Simulation summary

Compound  Space group  Case  Functional  Vacuum work function [eV]
Hf$_{6}$Zr$_{3}$N  No. 36  (310) surface plane  r²SCAN+rVV10  3.37
La$_{3}$Si$_{2}$O  No. 65  (010) surface plane  r²SCAN+rVV10  2.51
V$_{5}$C$_{2}$  No. 12  (131) surface plane  r2SCAN  3.78
BaAg$_{4}$Ga$_{2}$  No. 65  (131) surface plane  r2SCAN  3.45
Pd8Te  I4/mmm  (301) surface  r2SCAN  5.01
NbSe$_{4}$  No. 124  (110) surface plane  r2SCAN  4.20
SrNi$_{2}$Sb$_{2}$  No. 139  (001) surface plane, nonmagnetic calculation  r²SCAN+rVV10  2.44
S-phase MgCuAl$_{2}$  -  (112) surface plane  r2SCAN  4.21